First-principles data

Crystal  Symmetry  Case  Theory  Remark  Result
B2 YZn  -  mercury on the zinc site, sublattice concentration 1/16  SCAN  -  density of states within about 0.4 eV of the Fermi level 0.763 states/eV per atom
ordered Zr0.25Ti0.75Si0.75Ge0.25  Pm, #6  +2.4% biaxial strain in the (001) plane, indexed on the ordered cell  DFT-LDA  -  density of states within about 0.4 eV of the Fermi level 0.440 states/eV per atom
hexagonal close-packed Al  -  bismuth at a substitutional site, sublattice concentration 1/48  r2SCAN meta-GGA  doubtful  density of states within about 0.4 eV of the Fermi level 0.342 states/eV per atom
Hf2ZrTa3N6  P3m1, #156  niobium on the tantalum site (site 3 of 3), dopant: Nb, 16.7%  DFT (PBEsol)  -  density of states within about 0.4 eV of the Fermi level 0.302 states/eV per atom
α-Zr  P63/mmc  -  AM05  -  density of states within about 0.4 eV of the Fermi level 1.190 states/eV per atom
Si7CGe6  P1, #1  neutral vacant silicon site (site 5 of 7), 28-atom simulation cell  DFT (PBEsol)  -  density of states within about 0.4 eV of the Fermi level 0.170 states/eV per atom
CaCd3  Pm-3m, #221  -  SCAN  doubtful  density of states within about 0.4 eV of the Fermi level 0.487 states/eV per atom
MnS  Fm-3m, #225  chromium on the manganese site, dopant: Cr, 6.25%  DFT (PBEsol)  not the ground state  density of states within about 0.4 eV of the Fermi level 0.606 states/eV per atom; spin polarisation near the Fermi level -21.05 %; net spin moment of the cell 65.89 μB; largest spin moment on one atom 3.905 μB
Pt3Zn3Al2  Pm, #6  neutral vacant zinc site (next to 3 Al, 6 Pt and 4 Zn), 32-atom simulation cell  DFT (PBEsol)  -  density of states within about 0.4 eV of the Fermi level 0.311 states/eV per atom
SnSi3Ge4  P3m1  P substituting for Ge (site 2 of 4), 1 in 16  DFT (PBE)  -  density of states within about 0.4 eV of the Fermi level 0.132 states/eV per atom
TaNbRu5Co  Immm, #71  -  RPBE  -  density of states within about 0.4 eV of the Fermi level 1.125 states/eV per atom
PdSe  P63/mmc, #194  -  DFT (PBEsol)  -  density of states within about 0.4 eV of the Fermi level 0.530 states/eV per atom
ordered NbMo0.5W1.5  P3m1, #156  -  DFT (PBE)  -  density of states within about 0.4 eV of the Fermi level 0.518 states/eV per atom; energy of mixing from NbMo2 and NbW2 in the P-3m1 structure -0.072 meV/atom
Hf2Zr2N3  R3m  O substituting for N (next to 6 Hf), 1 in 12  DFT (PBEsol)  doubtful  density of states within about 0.4 eV of the Fermi level 0.422 states/eV per atom
PtInGa  F-43m, #216  -  DFT (PBEsol)  -  density of states within about 0.4 eV of the Fermi level 0.432 states/eV per atom
NbMoN2  Pmm2, #25  tungsten on the niobium site, sublattice concentration 1/8  r2SCAN meta-GGA  -  density of states within about 0.4 eV of the Fermi level 0.405 states/eV per atom
TaWS2Se2  P3m1, #156  arsenic on the selenium site (next to 3 Ta), dopant: As, 25%  rev-vdW-DF2  -  density of states within about 0.4 eV of the Fermi level 0.396 states/eV per atom
NbMoGe2Si2  Pm, #6  indium on the germanium site (next to 1 Ge, 4 Mo, 1 Nb and 4 Si), dopant: In, 12.5%  DFT (PBE)  -  density of states within about 0.4 eV of the Fermi level 0.425 states/eV per atom
KNb4O5F  P4/mmm  B substituting for O (4-fold site), 20% B  r2SCAN meta-GGA  -  density of states within about 0.4 eV of the Fermi level 0.385 states/eV per atom
BiSbNi2  P-6m2  -  r2SCAN+rVV10  -  density of states within about 0.4 eV of the Fermi level 0.551 states/eV per atom
NbW2MoS8  Pmm2, #25  -  r2SCAN+rVV10  -  density of states within about 0.4 eV of the Fermi level 0.226 states/eV per atom
Mn6Fe6Ga2AsP  I-42m  -  DFT (PBE)  -  density of states within about 0.4 eV of the Fermi level 0.709 states/eV per atom; spin polarisation near the Fermi level -3.27 %; largest spin moment on one atom 2.038 μB
beta-NiGa  -  -  DFT (PBE)  -  density of states within about 0.4 eV of the Fermi level 0.478 states/eV per atom
Mg2CdPI2Cl  P4/mmm  neutral Cd-on-P antisite, 28-atom cell  DFT (PBE)  doubtful  density of states within about 0.4 eV of the Fermi level 0.243 states/eV per atom